First-principles data

Formula; Space group; Case; Method; Remark; Result
cubic AlP; -; B at the P position (B(P)); DFT-r2SCAN; -; "shortest B–Al bond length, q = -1 2.11 angstrom; B displacement from the ideal lattice site, charge state -1 0.07 angstrom"
alpha-AlF₃; R3̄c; B at the F position (B(F)); DFT-HSE06; this charge state isn't settled; "shortest B–Al bond length, q = -3 2.04 angstrom; B displacement from the ideal lattice site, charge state -3 1.01 angstrom"
AlSb; F4̄3m; interstitial B (Bᵢ); r2SCAN+rVV10; -; shortest B–Al bond length, q = -1 2.11 angstrom
CuAu-ordered GaAlAs₂; -; B at the As position (B(As)), chemically ordered alloy; DFT-r2SCAN; -; "shortest B–Al bond length, q = -1 2.10 angstrom; B displacement from the ideal lattice site, charge state -1 0.04 angstrom; shortest B–Ga bond length, q = -2 2.08 angstrom; B displacement from the ideal lattice site, charge state -2 0.01 angstrom"